First-principles data

Calculations on NbMoCN (space group #156) with PET-MAD-S 1.6 (machine-learned potential) yield a G$_{Hill}$ of 179.3 GPa, a Hill-averaged Young's modulus of 450.4 GPa, a C11 of 482.6 GPa, a C12 of 171.3 GPa, a C13 of 225.4 GPa and a C33 of 589.2 GPa.